Relaxed structures from a DFT study of these cases:
- C on O's site with added H near the interface of amorphous HfO2 on amorphous In3GaZn2O8
- C on O's site near the interface of amorphous HfO2 on amorphous In3GaZn2O8

They can include metastable forms and reference structures, such as a clean host or a free molecule. Learned potentials proposed many of the starting structures, and made any amorphous part.

A periodic cell (CGa10HHf40In30O159Zn20, charge +3), relaxed in r2SCAN:
261
Lattice="11 0 0 0 11 0 0 0 26.6804" pbc="T T T"
O 4.375 5.78 0.336
In 1.734 9.284 0.255
O 5.08 0.063 0.516
Ga 0.853 4.119 0.746
O 3.478 8.292 0.733
In 9.646 1.872 0.921
O 10.536 5.434 0.927
Zn 5.04 1.923 1.07
O 0.42 7.823 1.146
O 7.02 5.347 1.414
Zn 6.922 7.428 1.414
O 7.435 9.675 1.473
O 8.87 7.37 1.599
In 9.628 9.412 1.78
O 0.604 2.649 1.92
In 4.871 9.538 1.926
O 0.71 10.249 1.907
In 1.899 0.988 1.958
O 1.96 5.087 1.99
In 3.663 6.551 2.106
Zn 7.227 0.481 2.152
In 8.895 5.289 2.322
O 9.26 0.435 2.428
O 3.572 2.202 2.426
Zn 5.902 4.159 2.379
Ga 0.741 6.481 2.414
O 6.424 2.319 2.46
O 9.166 3.229 2.744
O 5.401 7.652 2.767
O 3.146 10.452 2.931
Zn 3.025 3.845 3.281
O 2.124 7.35 3.336
O 4.61 5.05 3.454
O 5.791 10.763 3.481
O 10.525 5.926 3.68
In 1.558 9.275 3.66
Zn 4.253 0.905 3.81
Zn 7.746 2.468 3.876
O 10.283 9.104 3.911
In 0.017 3.415 3.951
O 7.911 5.628 4.236
O 0.742 1.31 4.262
In 9.989 0.172 4.431
In 5.793 6.566 4.608
In 9.262 7.385 4.661
O 8.026 0.698 4.811
O 1.864 3.972 4.803
O 7.301 8.062 4.941
In 6.643 9.934 5.18
O 3.579 1.394 5.515
O 7.039 3.098 5.622
O 9.798 3.658 5.617
O 3.872 6.924 5.694
O 1.889 9.405 5.736
Ga 8.096 4.645 5.827
In 1.604 1.09 6.198
In 2.615 5.295 6.191
O 6.31 5.472 6.317
O 4.804 9.734 6.348
O 10.662 0.047 6.469
Ga 3.383 8.515 6.462
O 9.912 7.865 6.612
In 7.67 1.405 6.758
Zn 5.477 3.57 6.808
Ga 4.356 0.458 6.903
Zn 0.295 9.178 6.857
O 7.521 10.354 7.059
O 5.673 1.591 7.497
O 3.827 4.242 7.486
O 8.824 5.238 7.486
O 0.999 5.532 7.503
In 10.606 3.937 7.587
O 2.848 0.322 7.933
O 0.861 2.214 7.915
O 9.088 2.265 7.958
Ga 9.08 6.988 7.95
Zn 6.105 6.088 8.053
O 2.875 8.084 8.201
In 10.354 0.603 8.502
O 7.42 7.48 8.705
O 0.623 9.817 8.742
O 6.292 4.169 8.858
Zn 1.62 6.684 8.91
In 7.066 9.601 8.88
Zn 2.129 1.855 9.362
Zn 5.513 1.264 9.5
In 7.981 3.225 9.481
O 10.204 7.091 9.473
In 2.82 9.767 9.47
O 9.087 9.886 9.514
In 4.25 4.349 9.554
O 5.214 10.301 9.609
O 5.054 6.44 9.717
O 7.386 1.222 9.893
O 3.993 2.321 9.919
O 9.841 4.151 9.862
Ga 10.705 8.855 10.016
O 2.575 5.504 10.225
O 10.286 1.15 10.529
O 2.272 0.323 10.739
Ga 9.899 5.761 10.743
O 1.42 8.005 10.652
In 6.693 7.023 10.797
In 8.578 0.143 11.196
O 1.531 2.802 11.166
In 3.55 7.101 11.186
O 6.974 9.041 11.277
O 3.739 9.096 11.415
O 7.506 3.455 11.648
Ga 5.332 10.024 11.615
O 8.424 6.397 11.693
Zn 0.713 0.281 11.778
In 10.531 2.908 11.826
O 10.502 9.445 11.826
In 3.551 1.769 11.952
O 4.032 3.943 12.102
In 2.01 4.596 12.102
O 10.959 5.258 12.124
O 5.475 0.819 12.236
C 8.368 2.976 12.398
O 5.301 6.687 12.492
In 1.142 8.241 12.758
In 8.832 8.57 12.927
O 2.45 6.489 13.11
O 8.148 10.625 13.139
O 10.794 1.198 13.169
Ga 4.884 5.02 13.282
H 8.002 2.63 13.39
Zn 7.87 5.505 13.43
O 2.617 0.906 13.592
O 5.258 9.754 13.629
O 10.479 7.425 13.734
O 1.06 3.732 13.869
O 6.442 4.348 13.905
Zn 5.75 7.917 14.043
O 7.612 7.414 14.115
Hf 6.298 0.42 14.284
Hf 10.983 5.514 14.324
Zn 3.385 10.267 14.347
O 9.241 4.502 14.352
O 2.203 8.713 14.482
Zn 9.692 0.511 14.718
Hf 1.111 1.834 14.749
O 4.206 5.288 14.986
O 5.205 1.988 15.097
Hf 3.047 6.992 15.318
O 0.417 10.842 15.421
O 7.969 0.472 15.467
O 10.351 2.326 15.635
O 4.803 7.966 15.713
O 1.446 5.828 15.752
Zn 8.338 6.835 15.819
Hf 5.778 3.974 15.853
O 5.665 10.722 16.102
O 2.408 2.345 16.207
O 10 5.952 16.18
O 3.026 10.686 16.276
O 7.449 2.891 16.416
Hf 9.274 3.839 16.432
O 6.848 5.569 16.445
Hf 4.252 1.211 16.821
Hf 1.304 9.718 16.798
O 2.316 7.819 17.129
O 7.615 8.083 17.064
Hf 5.75 8.974 17.232
Hf 7.782 1.021 17.39
O 4.518 3.484 17.355
O 10.705 8.29 17.42
O 0.147 4.134 17.541
Hf 0.613 6.416 17.614
O 9.463 10.768 17.717
Hf 2.053 3.363 17.889
O 5.886 1.326 18.248
O 9.243 2.186 18.234
O 8.655 4.748 18.166
Hf 7.057 6.05 18.422
Hf 9.006 8.894 18.417
O 5.302 7.436 18.477
O 4.463 9.951 18.548
O 7.179 10.124 18.523
O 1.261 10.703 18.531
O 3.333 1.875 18.656
O 2.166 5.237 18.685
O 0.893 2.212 19.124
Hf 10.476 0.651 19.272
Hf 10.073 3.771 19.43
O 5.99 4.791 19.355
Hf 5.192 3.002 19.451
O 10.701 5.946 19.479
O 8.331 7.251 19.515
Hf 3.689 8.227 19.546
O 1.579 7.813 19.786
O 10.007 9.553 20.047
Hf 2.481 0.742 20.137
Hf 5.899 10.784 20.064
O 6.817 2.381 20.451
Hf 1.557 5.846 20.636
O 4.497 1.104 20.73
O 9.799 2.039 20.704
O 8.683 4.573 20.689
O 3.674 6.564 20.669
O 2.727 9.809 20.822
O 5.076 9.085 20.944
O 0.611 0.265 21.035
O 0.47 4.075 21.043
O 4.307 3.725 21.157
Hf 9.317 6.397 21.161
Hf 0.716 9.137 21.23
O 7.324 10.683 21.401
O 2.286 2.004 21.74
Hf 7.502 3.465 21.931
O 0.133 7.039 21.866
Hf 0.294 2.219 22.104
O 8.039 7.652 22.094
Hf 4.432 5.525 22.259
O 6.45 5.205 22.387
O 2.276 5.675 22.535
Hf 4.148 2.202 22.675
Hf 3.9 9.198 22.669
Hf 8.222 9.56 22.68
O 10.237 9.43 22.817
O 1.97 8.609 22.862
O 4.208 0.098 23.134
O 8.92 5.43 23.068
O 6.208 2.385 23.226
O 8.913 2.658 23.249
O 4.808 7.413 23.286
O 4.049 4.088 23.645
O 0.604 0.725 23.728
O 0.452 3.309 23.827
Hf 7.299 6.605 23.8
Hf 1.37 6.889 23.835
O 7.3 8.667 24.278
O 8.633 10.957 24.261
Hf 9.733 4.256 24.545
O 3.224 1.886 24.581
Hf 7.535 1.738 24.666
Hf 10.527 10.286 24.7
O 6.151 0.219 24.919
O 10.961 5.939 24.925
O 3.763 9.249 24.876
O 5.782 5.833 24.991
O 2.824 6.334 25.062
Hf 4.146 0.176 25.279
Hf 1.186 1.939 25.269
O 0.597 8.531 25.253
O 8.065 3.529 25.488
O 8.44 6.265 25.494
Hf 3.869 4.351 25.614
Hf 4.511 7.411 25.589
Hf 7.303 9.918 26.068
O 10.864 0.606 26.209
O 10.619 3.172 26.201
O 9.307 9.177 26.219
O 2.191 3.536 26.305
Zn 6.789 4.721 26.289
O 5.316 3.191 26.353
Hf 10.059 7.145 26.358
O 2.399 0.344 26.519
O 7.931 0.991 26.648
O 6.042 8.339 26.57

A periodic cell (CGa10HHf40In30O159Zn20, charge +4, net moment 1 μB), relaxed in r2SCAN:
261
Lattice="11 0 0 0 11 0 0 0 26.6804" pbc="T T T"
In 1.72 9.241 0.255
O 4.354 5.735 0.351
O 5.065 0.008 0.522
Ga 0.842 4.072 0.742
O 3.465 8.257 0.75
In 9.638 1.82 0.93
O 10.512 5.381 0.915
Zn 5.041 1.876 1.067
O 0.41 7.773 1.146
O 6.995 5.303 1.436
Zn 6.912 7.393 1.428
O 7.415 9.634 1.484
O 8.86 7.331 1.641
In 9.619 9.381 1.776
O 0.593 2.601 1.92
O 0.705 10.205 1.905
In 1.895 0.94 1.964
O 1.947 5.048 1.976
In 4.86 9.506 1.959
In 3.646 6.515 2.12
Zn 7.208 0.432 2.186
In 8.879 5.23 2.316
O 9.238 0.395 2.443
O 3.571 2.15 2.43
Zn 5.875 4.128 2.424
Ga 0.725 6.431 2.414
O 6.406 2.285 2.472
O 9.157 3.18 2.768
O 5.383 7.611 2.77
O 3.134 10.41 2.963
Zn 3.004 3.796 3.255
O 2.098 7.297 3.363
O 4.58 5.023 3.5
O 5.788 10.723 3.527
O 10.512 5.853 3.674
In 1.544 9.23 3.678
Zn 4.248 0.872 3.836
Zn 7.72 2.433 3.889
O 10.284 9.079 3.902
In 10.998 3.369 3.958
O 7.906 5.6 4.245
O 0.721 1.257 4.265
In 9.969 0.129 4.442
In 5.782 6.577 4.627
In 9.237 7.36 4.589
O 1.846 3.931 4.778
O 8.021 0.679 4.852
O 7.296 8.068 4.913
In 6.645 9.928 5.258
O 3.571 1.323 5.548
O 7.042 3.094 5.63
O 9.774 3.569 5.664
O 3.869 6.968 5.7
Ga 8.08 4.631 5.836
O 1.843 9.424 5.778
In 2.643 5.305 6.091
In 1.592 0.966 6.176
O 6.326 5.512 6.35
O 4.809 9.692 6.429
O 10.603 0.045 6.515
O 9.921 7.8 6.524
Ga 3.345 8.525 6.516
In 7.735 1.418 6.786
Zn 5.468 3.592 6.797
Zn 0.215 9.166 6.901
Ga 4.372 0.42 6.953
O 7.513 10.354 7.145
O 5.699 1.6 7.421
O 3.792 4.249 7.446
O 1.052 5.531 7.397
In 10.717 3.946 7.519
O 8.802 5.149 7.544
O 2.818 0.265 7.927
O 0.846 2.173 7.919
Ga 9.181 6.932 7.911
Zn 6.183 6.148 8.095
O 8.944 2.19 8.256
O 2.809 8.093 8.252
In 10.372 0.619 8.582
O 7.578 7.439 8.742
O 6.226 4.085 8.755
O 0.437 9.772 8.839
Zn 1.497 6.697 8.887
In 7.038 9.508 8.949
Zn 2.323 1.88 9.171
O 10.464 7.047 9.266
Zn 5.677 1.571 9.366
In 8.088 3.765 9.426
In 4.212 4.504 9.501
In 2.539 9.757 9.507
O 9 10.105 9.648
O 5.411 10.681 9.615
O 10.132 4.338 9.685
O 5.265 6.434 9.809
O 4.067 2.469 9.853
Ga 10.496 8.82 10.244
O 2.605 5.712 10.262
O 2.323 0.488 10.633
O 7.327 1.955 10.646
O 10.422 1.21 10.696
Ga 9.899 6.012 10.798
O 1.281 8.17 10.796
In 7.008 6.992 11.011
O 1.762 3.017 11.109
In 3.762 7.221 11.133
O 6.71 9.025 11.109
O 8.122 5.167 11.191
In 8.615 0.306 11.287
In 10.771 3.197 11.286
O 9.17 7.695 11.314
O 3.697 9.228 11.309
H 6.67 1.949 11.394
Ga 5.29 10.184 11.498
Zn 0.894 0.313 11.861
In 3.544 1.915 11.868
O 4.071 4.055 12.101
O 10.956 5.328 12.149
O 10.654 9.824 12.113
In 2.092 4.792 12.191
O 5.429 0.977 12.261
O 5.395 6.745 12.516
C 9.315 2.524 12.919
In 1.218 8.328 12.855
Zn 8.084 4.234 12.953
O 7.888 10.619 13.036
O 2.585 6.619 13.175
In 9.042 8.775 13.158
Ga 5.023 5.083 13.255
O 2.252 0.906 13.353
O 9.902 1.63 13.458
O 5.13 9.878 13.603
O 6.426 4.056 13.773
O 1.091 3.773 13.902
O 10.617 7.489 13.9
O 7.66 7.567 14.01
Zn 5.832 8.076 13.967
Hf 6.309 0.417 14.285
Zn 3.309 10.366 14.286
Hf 10.97 5.564 14.413
O 9.262 4.477 14.45
O 2.235 8.746 14.635
Hf 1.162 1.959 14.839
O 4.312 5.282 14.967
O 5.129 1.938 15.087
Hf 3.137 6.98 15.339
O 0.568 10.857 15.321
O 7.993 0.382 15.479
Zn 9.831 0.372 15.639
Zn 8.246 6.724 15.605
O 4.88 7.984 15.655
O 10.461 2.301 15.815
Hf 5.782 3.897 15.791
O 1.477 5.874 15.805
O 2.443 2.431 16.205
O 9.969 5.941 16.241
O 3.061 10.778 16.204
O 5.746 10.756 16.177
O 7.444 2.79 16.382
O 6.918 5.448 16.389
Hf 9.236 3.834 16.502
Hf 1.431 9.658 16.757
Hf 4.308 1.206 16.877
O 7.629 7.98 17.022
O 2.472 7.839 17.221
Hf 5.786 8.936 17.213
O 4.631 3.406 17.347
Hf 7.696 0.963 17.412
O 10.783 8.292 17.373
O 0.123 4.126 17.593
O 9.491 10.72 17.601
Hf 0.621 6.406 17.679
Hf 2.006 3.344 17.951
O 8.612 4.664 18.215
O 5.885 1.277 18.339
O 9.191 2.096 18.269
Hf 9.023 8.814 18.348
Hf 7.05 6.034 18.368
O 5.301 7.397 18.432
O 4.458 9.912 18.511
O 7.218 10.059 18.521
O 1.289 10.673 18.467
O 3.324 1.879 18.671
O 2.175 5.201 18.708
O 0.863 2.147 19.115
Hf 10.47 0.583 19.268
O 5.959 4.826 19.346
Hf 5.215 3.017 19.485
Hf 10.043 3.699 19.477
O 10.671 5.888 19.495
O 8.341 7.211 19.478
Hf 3.63 8.158 19.459
O 1.507 7.736 19.729
O 10.004 9.53 19.97
Hf 2.493 0.682 20.123
Hf 5.872 10.697 20.071
O 6.82 2.448 20.495
O 4.502 1.045 20.735
O 9.813 1.957 20.717
O 8.691 4.522 20.73
Hf 1.524 5.796 20.668
O 3.622 6.556 20.673
O 2.705 9.723 20.762
O 5.053 9.021 20.91
O 0.621 0.193 21.007
O 0.482 4.006 21.033
O 4.267 3.695 21.157
Hf 9.28 6.363 21.169
Hf 0.693 9.079 21.211
O 7.309 10.657 21.393
O 2.284 1.933 21.729
O 0.1 6.993 21.865
Hf 7.484 3.479 22.009
Hf 0.303 2.146 22.118
O 8.01 7.62 22.093
Hf 4.394 5.494 22.261
O 6.409 5.196 22.399
O 2.246 5.639 22.553
Hf 3.883 9.134 22.64
Hf 4.143 2.151 22.679
Hf 8.19 9.533 22.686
O 1.943 8.566 22.835
O 10.207 9.402 22.786
O 4.198 0.03 23.123
O 8.865 5.376 23.087
O 6.187 2.354 23.254
O 8.901 2.613 23.281
O 4.787 7.37 23.288
O 4.026 4.047 23.644
O 0.595 0.671 23.723
O 0.445 3.256 23.825
Hf 7.261 6.582 23.822
Hf 1.352 6.862 23.86
O 7.27 8.638 24.28
O 8.613 10.917 24.267
O 3.21 1.824 24.566
Hf 9.724 4.2 24.554
Hf 7.516 1.7 24.693
Hf 10.505 10.241 24.694
O 6.133 0.178 24.928
O 10.929 5.901 24.917
O 3.726 9.193 24.873
O 5.752 5.79 25.005
O 2.8 6.296 25.078
O 0.578 8.49 25.248
Hf 4.128 0.115 25.274
Hf 1.181 1.885 25.275
O 8.053 3.498 25.507
O 8.404 6.253 25.514
Hf 3.862 4.31 25.618
Hf 4.487 7.374 25.613
Hf 7.281 9.877 26.082
O 10.849 0.551 26.202
O 10.61 3.115 26.201
O 9.288 9.133 26.226
O 5.305 3.14 26.345
O 2.182 3.484 26.301
Zn 6.768 4.684 26.308
Hf 10.036 7.099 26.366
O 2.386 0.304 26.519
O 6.033 8.287 26.572
O 7.918 0.95 26.661

A periodic cell (CGa10HHf40In30O159Zn20, charge +4, net moment 1 μB), relaxed in r2SCAN:
261
Lattice="11 0 0 0 11 0 0 0 26.6804" pbc="T T T"
O 4.346 5.738 0.345
In 1.726 9.255 0.271
O 5.079 0.011 0.525
Ga 0.845 4.083 0.743
O 3.469 8.256 0.746
In 9.634 1.83 0.931
O 10.522 5.393 0.913
Zn 5.051 1.882 1.07
O 0.413 7.784 1.144
O 6.987 5.301 1.432
Zn 6.913 7.389 1.421
O 7.434 9.637 1.486
O 8.863 7.335 1.601
In 9.631 9.38 1.792
O 0.585 2.608 1.902
O 0.716 10.206 1.925
In 1.888 0.951 1.998
O 1.939 5.037 2.007
In 4.863 9.504 1.958
In 3.651 6.504 2.12
Zn 7.222 0.421 2.216
In 8.878 5.26 2.31
O 3.568 2.167 2.415
Zn 5.898 4.117 2.447
Ga 0.731 6.447 2.416
O 9.25 0.403 2.452
O 6.397 2.266 2.497
O 9.141 3.197 2.719
O 5.39 7.611 2.768
O 3.151 10.418 2.959
Zn 3.012 3.792 3.296
O 2.115 7.301 3.35
O 4.581 5.018 3.491
O 5.806 10.702 3.53
O 10.517 5.874 3.677
In 1.574 9.233 3.702
Zn 4.293 0.888 3.798
Zn 7.758 2.421 3.887
In 10.989 3.404 3.911
O 10.291 9.077 3.91
O 0.742 1.288 4.224
O 7.9 5.635 4.214
In 9.999 0.138 4.451
In 5.78 6.581 4.62
In 9.256 7.369 4.655
O 1.837 3.874 4.829
O 8.041 0.665 4.872
O 7.299 8.062 4.974
In 6.656 9.931 5.278
O 3.613 1.408 5.487
O 7.023 3.089 5.595
O 9.75 3.599 5.578
O 3.877 6.928 5.737
Ga 8.062 4.644 5.798
O 1.899 9.321 5.776
In 2.602 5.296 6.13
In 1.617 1.255 6.153
O 6.303 5.475 6.302
O 4.799 9.733 6.422
O 10.708 0.089 6.476
Ga 3.392 8.498 6.544
O 9.925 7.908 6.576
In 7.678 1.439 6.793
Zn 5.452 3.577 6.758
Ga 4.348 0.477 6.903
Zn 0.306 9.212 6.883
O 7.496 10.384 7.185
O 3.765 4.184 7.415
O 8.843 5.26 7.435
O 0.993 5.552 7.431
O 5.672 1.609 7.487
In 10.59 3.972 7.498
O 2.798 0.433 7.884
O 0.831 2.292 7.899
Ga 9.145 7.011 7.927
O 9.05 2.305 8.051
Zn 6.235 6.11 8.054
O 2.905 8.119 8.328
In 10.372 0.635 8.492
O 6.262 4.169 8.717
O 7.512 7.445 8.729
O 0.616 9.842 8.795
Zn 1.517 6.721 8.874
In 6.988 9.51 8.952
Zn 2.163 1.974 9.298
O 10.396 7.13 9.343
In 4.246 4.437 9.443
In 2.787 9.932 9.435
Zn 5.535 1.368 9.466
In 7.946 3.399 9.523
O 9.063 9.919 9.608
O 5.083 10.452 9.568
O 5.179 6.44 9.75
O 4.008 2.435 9.908
O 9.774 4.339 9.927
Ga 10.701 8.902 10.104
O 7.283 1.581 10.241
O 2.603 5.582 10.181
O 10.284 1.192 10.514
O 2.219 0.469 10.712
Ga 9.996 5.979 10.791
O 1.345 7.92 10.765
In 3.61 7.256 10.946
In 6.81 6.947 10.968
O 1.572 2.942 11.097
O 6.709 9.065 11.082
In 8.528 0.242 11.182
In 10.547 3.031 11.539
O 7.161 4.564 11.534
O 3.58 9.216 11.461
Ga 5.219 10.102 11.548
O 8.753 7.058 11.55
Zn 0.677 0.343 11.827
In 3.513 1.862 11.906
O 10.655 9.572 11.943
In 2.012 4.706 12.072
O 4.013 3.989 12.205
O 10.934 5.228 12.183
O 5.389 0.872 12.278
O 5.296 6.856 12.487
H 7.337 2.886 12.616
C 6.977 3.926 12.591
In 1.279 8.233 12.819
In 9.021 8.615 13.011
O 7.964 10.559 13.013
O 10.726 1.513 13.127
O 2.71 6.463 13.149
Ga 4.602 5.337 13.252
O 2.523 0.907 13.509
O 6.381 4.367 13.619
O 5.175 9.818 13.658
O 10.639 7.394 13.813
O 1.178 3.824 13.974
Zn 5.81 8.028 14.021
Zn 9.206 2.253 14.131
Hf 6.354 0.382 14.163
O 7.654 7.774 14.211
Zn 3.35 10.307 14.284
Hf 10.908 5.455 14.391
O 9.261 4.199 14.462
O 2.267 8.674 14.603
Hf 1.187 1.923 14.692
O 5.236 1.966 15.075
O 4.313 5.291 15.054
O 8.168 0.833 15.2
Hf 3.105 6.983 15.416
O 0.677 10.782 15.357
Zn 8.229 6.739 15.642
Zn 9.927 0.203 15.701
O 4.859 7.98 15.719
O 10.446 2.226 15.778
Hf 5.731 3.918 15.835
O 1.418 5.89 15.793
O 2.462 2.31 16.209
O 9.907 5.897 16.201
O 6.037 10.796 16.167
O 3.228 10.632 16.256
O 6.878 5.47 16.401
O 7.403 2.873 16.47
Hf 9.243 3.843 16.576
Hf 4.316 1.205 16.844
Hf 1.498 9.641 16.801
O 7.613 7.969 17.093
Hf 5.791 8.962 17.231
Hf 7.67 0.991 17.321
O 4.598 3.45 17.341
O 2.47 7.794 17.256
O 10.785 8.28 17.394
O 9.427 10.712 17.533
O 0.119 4.108 17.577
Hf 0.608 6.386 17.668
Hf 2.015 3.31 17.901
O 9.191 2.102 18.246
O 5.896 1.309 18.302
O 8.62 4.709 18.252
Hf 7.044 6.059 18.384
Hf 9.016 8.806 18.376
O 5.321 7.424 18.471
O 4.491 9.933 18.529
O 1.286 10.682 18.467
O 7.235 10.083 18.563
O 3.349 1.874 18.652
O 2.163 5.18 18.683
O 0.876 2.148 19.102
Hf 10.46 0.595 19.254
O 5.956 4.824 19.339
Hf 5.217 3.019 19.497
Hf 10.062 3.705 19.499
O 10.685 5.882 19.499
O 8.354 7.216 19.511
Hf 3.667 8.173 19.508
O 1.534 7.751 19.76
O 10.008 9.574 19.957
Hf 2.499 0.702 20.126
Hf 5.899 10.723 20.087
O 6.819 2.438 20.498
O 4.507 1.064 20.732
O 9.82 1.956 20.702
O 8.705 4.512 20.745
Hf 1.541 5.798 20.656
O 3.644 6.539 20.662
O 2.716 9.751 20.774
O 5.066 9.042 20.933
O 0.623 0.21 20.994
O 0.488 4.005 21.041
O 4.278 3.702 21.164
Hf 9.291 6.357 21.195
Hf 0.706 9.094 21.219
O 7.309 10.673 21.432
O 2.285 1.943 21.732
O 0.109 7 21.863
Hf 7.483 3.478 22.015
Hf 0.302 2.143 22.128
O 8.024 7.623 22.107
Hf 4.403 5.506 22.277
O 6.417 5.201 22.4
O 2.253 5.652 22.544
Hf 4.145 2.163 22.688
Hf 3.889 9.156 22.664
Hf 8.198 9.535 22.703
O 1.951 8.58 22.836
O 10.218 9.409 22.784
O 4.201 0.053 23.132
O 8.871 5.379 23.091
O 6.189 2.359 23.256
O 8.913 2.613 23.27
O 4.791 7.382 23.288
O 4.028 4.055 23.646
O 0.607 0.677 23.726
O 0.455 3.259 23.824
Hf 7.269 6.586 23.833
Hf 1.356 6.869 23.859
O 7.277 8.64 24.291
O 8.626 10.921 24.271
O 3.218 1.841 24.578
Hf 9.735 4.203 24.556
Hf 7.525 1.698 24.693
Hf 10.517 10.244 24.703
O 6.141 0.181 24.928
O 10.934 5.907 24.911
O 3.74 9.207 24.875
O 5.754 5.796 25.006
O 2.806 6.303 25.067
O 0.592 8.497 25.249
Hf 4.136 0.13 25.288
Hf 1.187 1.891 25.285
O 8.053 3.503 25.492
O 8.411 6.253 25.514
Hf 3.867 4.31 25.621
Hf 4.488 7.38 25.618
Hf 7.29 9.885 26.092
O 10.856 0.555 26.206
O 10.61 3.121 26.195
O 9.299 9.143 26.222
O 5.311 3.137 26.339
O 2.18 3.501 26.299
Zn 6.769 4.678 26.308
Hf 10.041 7.111 26.364
O 2.392 0.313 26.525
O 6.034 8.297 26.577
O 7.923 0.957 26.656
